Calculated properties

strontium chromium ruthenium oxide Sr2CrRuO6 (#51)
functional: r²SCAN+U
computed band gap Eg: 0.65 eV

VRhPd2 intermetallic (#123)
functional: DFT-r2SCAN
density ρ: 10.75 g/cm^3
decomposition energy ΔEd (compound minus competing phases): 67 meV/atom
atomisation energy per atom: 4.84 eV per atom
DOS at the Fermi level: 1.01 per eV per atom

lithium ozonide (LiO3) (#43)
functional: DFT-r2SCAN
density ρ: 1.92 g/cm^3
decomposition energy ΔEd (compound minus competing phases): 189 meV/atom
atomisation energy per atom: 3.11 eV per atom

Ru2TeSe3 (#148)
functional: DFT-r2SCAN
volume: 19.0 A^3/atom

lithium copper sulfide Li2Cu5S5 (#160), no spin
functional: DFT-r2SCAN
formation enthalpy: -0.57 eV per atom

lithium iron chromium oxide Li2FeCrO4 (#12)
functional: r²SCAN+U
E_AFM − EFM at the same geometry: -47.1 meV per magnetic atom
Δ(E_↑↓ − E_↑↑) per 1% increase in cell volume: 1.68 meV per magnetic atom
FM/AFM ratio of local magnetic moment magnitudes: 1.01
relative volume difference between parallel and antiparallel spin alignments (parallel minus antiparallel): 0.57 %
fraction of the energy advantage of antiparallel over parallel spins lost on a 1% increase in volume: 3.6 %
energy difference EFM − E_AFM at the same geometry: 47 meV per magnetic atom

diarsenic tritelluride (As2Te3) (#8)
functional: r²SCAN+rVV10
computed smallest direct bandgap minus fundamental bandgap of an isolated layer: 0.12 eV
depth of the highest occupied state below the vacuum level in an isolated layer: 5.29 eV
vacuum level offset ΔE_vac between the two sides of an isolated layer: 0.39 eV
computed band gap increase from bulk to freestanding monolayer: 1.56 eV
isolated-layer net areal moment density m/A: 0 μB per nm²

cubic perovskite cesium calcium tribromide
functional: r²SCAN+rVV10
formation enthalpy: -2.26 eV per atom